HSE06@PBE run on wurtzite aluminum nitride in P6₃mc, hexagonal, (101̄0) facet, d_slab = 5.4 Å finished: ionization energy = 6.60 eV [lab value: AlN (P63mc): ionisation energy 9.5 eV (air-exposed epitaxial film, unchanged after sputter and anneal, synchrotron ARUPS)]
r2SCAN+D3(BJ)-ATM run on 2H-CuGaO₂, (101̄0) facet, d_slab = 10.5 Å finished: ionization energy = 5.04 eV
HSE run on copper iodide in P3m1, trigonal, nanosheet, 3 monolayers finished: ionization energy = 5.56 eV [lab value: CuI (F-43m): ionisation energy 6 eV (photoemission threshold)]
PBEsol+D3(BJ) run on BiSbSeTe2, neutral Te vacancy (site 3 of 4) in a sheet, 20-atom cell (remark: doubtful) finished: ionization energy = 4.91 eV
r2SCAN+rVV10 run on Bi₃Sb₃Se₄Te₅, nanosheet (remark: doubtful) finished: ionization energy = 5.27 eV
HSE run on ZrTiO4 in P2/c, (001) surface, 10.2 Å film finished: ionization energy = 7.10 eV
r2SCAN+D3(BJ)-ATM run on LaYO3 in R32, (10-10) surface, 5.2 Å film finished: ionization energy = 4.20 eV
MS2 run on Ga2NP in R3m, (11-20) surface, 5.3 Å film finished: ionization energy = 5.38 eV